Task: estimate the r²SCAN result for Ga$_{5}$AlN$_{6}$ in P3m1.
Answer: unit-cell edge length a 3.170 Å and c-axis lattice parameter 15.46 Å